First-principles data

With PBEsol, we obtain for NbTiO₄ [Pmma] an electronic DOS in a window of about ±0.4 eV centered on the Fermi energy of 0.518 states/eV per atom, a spin polarization near the Fermi level of 22.99 % and a largest on-site spin moment of 0.182 μ_B.